Computed values

Al5N2PSbAs in Cm was studied in r2SCAN meta-GGA, where its D_calc equals 3.884 g/cc, its mean nearest-neighbor separation equals 2.119 angstrom, its cell parameter a equals 20.51 angstrom, its b lattice parameter equals 3.387 angstrom, its unit cell dimension c equals 4.945 angstrom and its cell angle beta (conventional cell) equals 103.6 degrees.